Calculated properties

Formula  Case  Method  Remark  E(+4/+3) − EV in terms of the 4H-SiC valence band edge [eV]  +4/+3 charge-transition level with respect to the 4H-SiC CBM, positive below it [eV]  Thermodynamic transition level ε(+4/+3) relative to the valence band maximum of amorphous SiO2 [eV]  CTL (+4/+3) depth below the a-SiO2 CBM [eV]
Si_C near the 4H-SiC(1-100)/SiO2 interface  at a depth of 2.1 Å in the 4H-SiC from interface 2, site bound to 4 Si  HSE06 hybrid DFT  one site in one model; a metastable level; includes a wider rearrangement of the stack; its rebonding leaves an atom further out short of a bond; not converged with the cell's size; its depth differs with its charge; this method missed its lab check  0.31  2.83  2.80  4.67